Simulation summary

P-site N (next to 3 Al and 1 P) in ordered Ga₀.₅Al₀.₅P (space group R3m) (sublattice concentration 1/14) was studied in DFT-r2SCAN, where its substitution energy equals 0.10 eV.
Within DFT-PBEsol, a neutral W vacancy (site 2 of 2) in W₂MoCrN₄ (space group Cm) (24-atom simulation cell) is found to have a density of states within about 0.4 eV of the Fermi level of 0.444 states/eV per atom, a spin polarisation near the Fermi level of 11.46 % and a largest spin moment on one atom of 1.170 μB.
Within SCAN, a two-dimensional structure of PbHgTe₂ (space group R3m) (3-layer-thick film) (remark: doubtful: the gap is so narrow that the bands may be inverted) is found to have a hole mass (harmonic mean over directions) of 0.546 m_e.
Within PET-OMat-S (machine-learned potential), stannite Cu₂CdSnS₄ is found to have a volume of 21.7 Å³/atom.